First-principles data

| Compound | Space group | System | Functional | Remark | Result |
|---|---|---|---|---|---|
| MoTiS<sub>2</sub>Te<sub>2</sub> | P-6m2 | In<sub>Mo</sub> defect, sublattice concentration 1/4 | rev-vdW-DF2 | - | density of states within about 0.4 eV of the Fermi energy 0.712 states/eV per atom |
| AlCuNiTi | - | (110) slab, thickness ≈ 8 Å | HSEsol | - | work function 4.42 eV |
| RuMg<sub>2</sub>H<sub>4</sub> | Cmcm | Li<sub>Mg</sub> defect, sublattice concentration 1/16 | PET-MAD-S 1.6 (machine-learned potential) | - | energy of substitution 0.30 eV |
| TaW4Mo | P-3m1 | (11-20) surface, 11.2 Å film | r²SCAN | - | density of states within about 0.2 eV of the Fermi energy 0.564 states/eV per atom |
| Sn<sub>2</sub>Ir | Fm-3m | W<sub>Sn</sub> defect, sublattice concentration 1/16 | LDA | - | density of states within about 0.4 eV of the Fermi energy 0.392 states/eV per atom |
| Sn<sub>3</sub>Pb<sub>4</sub>S<sub>7</sub> | Cm | I<sub>S</sub> defect (site 2 of 7), sublattice concentration 1/21 | HSE06 | - | calculated largest spacing between adjacent energy levels near the Fermi level 0.427 eV; calculated gap between the highest occupied and lowest unoccupied levels 0.000 eV |
| TiMo2CrN4 | Cm | O substituting for N (next to 3 Cr and 3 Ti), 1 in 16 | HSE06 | doubtful: the cells may differ in a second way, such as a distortion that only some of them made, so their differences needn't come from the stated change | net spin magnetization integrated over the cell 0.810 μB; largest single-site spin moment (m<sub>max</sub>) 2.435 μB |
| PtHfSe<sub>3</sub>Te | Cm | two-dimensional crystal, 2 monolayers | vdW-DF2 | doubtful | work function 5.00 eV |
| InGa3Al2N6 | C2 | (100) surface, 9.6 Å film | optPBE-vdW | - | ionization energy 5.87 eV |
| Zr2FeSi2 | C2/m | - | HSE06 | - | density of states within about 0.4 eV of the Fermi energy 0.350 states/eV per atom |
| TaMo6 | R-3m | - | EAM (force field) | - | atomic volume 15.9 Å³/atom |
| TiVAl2 | I4/mmm | (100) surface, 11.6 Å film | LDA | doubtful: it includes the strain energy of another functional's geometry | surface energy 2.02 J/m^2 |